{"formula": "Si(111):Cl, one Cl on each top Si atom, after substituting F for 7.8 Cl per nm²", "case": "removal of one surface atom as SiF4(g), 1.15 nm² cell", "xc": "RPBE//r2SCAN+rVV10", "remark": "not checked against measurements; an upper bound", "ΔE_removal at the most favorable site found, with any ligands drawn from the surface [eV]": 3.88}
{"formula": "Br-adsorbed NiSi(010) (10.6 atoms/nm² on the bare surface, Pnma setting with b shortest)", "case": "removal of one surface atom as NiBr2(g), 1.13 nm² cell", "xc": "rev-vdW-DF2//r2SCAN+rVV10", "remark": "not checked against measurements; a rebuilt layer, which a real surface needn't reach; an upper bound; the starting surface has a lower form", "ΔE_removal at the most favorable site found, with any ligands drawn from the surface [eV]": 3.99}
{"formula": "initially bare monoclinic ZrO2(-111), after adsorbing 5.3 HBr per nm²", "case": "removal of one surface atom as ZrBr4(g), 1.33 nm² cell", "xc": "r2SCAN+rVV10", "remark": "not checked against measurements; a rebuilt layer, which a real surface needn't reach; an upper bound", "ΔE_removal at the most favorable site found, with any ligands drawn from the surface [eV]": 7.03}
{"formula": "bare cubic TaN(100)", "case": "removal of one surface atom as Ta(g), 0.77 nm² cell", "xc": "RPBE//r2SCAN+rVV10", "remark": "not checked against measurements; an upper bound", "ΔE_removal at the most favorable site found, with any ligands drawn from the surface [eV]": 7.91}
{"formula": "initially bare RuAl(110), after adsorbing 1.0 Br per nm²", "case": "removal of one surface atom as Ru(g), 1.00 nm² cell", "xc": "r2SCAN+rVV10", "remark": "not checked against measurements; an upper bound; r2SCAN+rVV10's magnetism here may be an artefact", "ΔE_removal at the most favorable site found, with any ligands drawn from the surface [eV]": 7.24}
{"formula": "HCl-adsorbed β-Ga₂O₃(010) (rearranged, initially clean, 10.2 molecules/nm²)", "case": "removal of one surface atom as GaCl3(g), 1.37 nm² cell", "xc": "rev-vdW-DF2//r2SCAN+rVV10", "remark": "not checked against measurements; a rebuilt layer, which a real surface needn't reach; an upper bound", "ΔE_removal at the most favorable site found, with any ligands drawn from the surface [eV]": 1.46}
{"formula": "hydroxylated (0001) surface of α-quartz SiO₂, initially with 9.7 geminal silanol groups nm⁻², after adsorbing 4.2 HCl nm⁻²", "case": "removal of one surface atom as H2O(g), 1.44 nm² cell", "xc": "r2SCAN+rVV10", "remark": "not checked against measurements; an upper bound", "ΔE_removal at the most favorable site found, with any ligands drawn from the surface [eV]": 0.97}
{"formula": "initially bare Ge(100), with buckled dimers (p(2×2)), after adsorbing 12.5 O per nm²", "case": "removal of one surface atom as GeO(g), 1.28 nm² cell", "xc": "RPBE//r2SCAN+rVV10", "remark": "not checked against measurements; a rebuilt layer, which a real surface needn't reach; an upper bound", "ΔE_removal at the most favorable site found, with any ligands drawn from the surface [eV]": 1.73}
{"formula": "rhodium (111) surface, bare before adsorption, with 8.0 × 10¹⁴ H atoms/cm² adsorbed", "case": "removal of one surface atom as Rh(g), 0.75 nm² cell", "xc": "r2SCAN+rVV10", "remark": "not checked against measurements; an upper bound; its electronic state is in doubt; r2SCAN+rVV10's magnetism here may be an artefact", "ΔE_removal at the most favorable site found, with any ligands drawn from the surface [eV]": 7.06}
{"formula": "initially bare α-Al₂O₃(0001) slab carrying 7.3 adsorbed HF per nm²", "case": "removal of one surface atom as AlF3(g), 1.37 nm² cell", "xc": "RPBE//r2SCAN+rVV10", "remark": "not checked against measurements; a rebuilt layer, which a real surface needn't reach; an upper bound", "ΔE_removal at the most favorable site found, with any ligands drawn from the surface [eV]": 3.18}
{"formula": "2×1-reconstructed Si₀.₅Ge₀.₅(100) surface, one H per dimer atom, after 1.6 H per square nanometre are replaced by I", "case": "removal of one surface atom as GeI(g), 1.23 nm² cell", "xc": "RPBE//r2SCAN+rVV10", "remark": "not checked against measurements; an upper bound; one random arrangement of the alloy", "ΔE_removal at the most favorable site found, with any ligands drawn from the surface [eV]": 4.02}
{"formula": "rearranged bare monoclinic HfO₂(001) after adsorption of 5.7 HBr/nm²", "case": "removal of one surface atom as HfBr4(g), 1.05 nm² cell", "xc": "HSE06//r2SCAN+rVV10", "remark": "not checked against measurements; a rebuilt layer, which a real surface needn't reach; an upper bound", "ΔE_removal at the most favorable site found, with any ligands drawn from the surface [eV]": 2.74}
{"formula": "surface obtained from bare a-InGaZnO₄ by exchanging 3.4 O per nm² for 2 F apiece", "case": "removal of one surface atom as InF3(g), 1.16 nm² cell", "xc": "r2SCAN+rVV10", "remark": "not checked against measurements; a rebuilt layer, which a real surface needn't reach; an upper bound; one patch of a glass that a learned potential made", "ΔE_removal at the most favorable site found, with any ligands drawn from the surface [eV]": 7.04}
{"formula": "hydroxylated MgO(111) with 13.1 of its 13.1 bridging OH groups per nm² replaced by Cl", "case": "removal of one surface atom as MgCl2(g), 0.92 nm² cell", "xc": "rev-vdW-DF2//r2SCAN+rVV10", "remark": "not checked against measurements; a rebuilt layer, which a real surface needn't reach; an upper bound", "ΔE_removal at the most favorable site found, with any ligands drawn from the surface [eV]": 2.74}
{"formula": "initially bare Ni(111), after adsorbing 14.4 Cl per nm²", "case": "removal of one surface atom as Ni(g), 0.62 nm² cell", "xc": "RPBE//r2SCAN+rVV10", "remark": "not checked against measurements; a rebuilt layer, which a real surface needn't reach; an upper bound; its electronic state is in doubt", "ΔE_removal at the most favorable site found, with any ligands drawn from the surface [eV]": 4.21}
{"formula": "rearranged form of amorphous Si3N4 with F and NH, after replacing 5.2 N per nm² by 3 F each", "case": "removal of one surface atom as SiF4(g), 1.16 nm² cell", "xc": "HSE06//r2SCAN+rVV10", "remark": "not checked against measurements; a rebuilt layer, which a real surface needn't reach; an upper bound; one patch of a glass that a learned potential made", "ΔE_removal at the most favorable site found, with any ligands drawn from the surface [eV]": -0.09}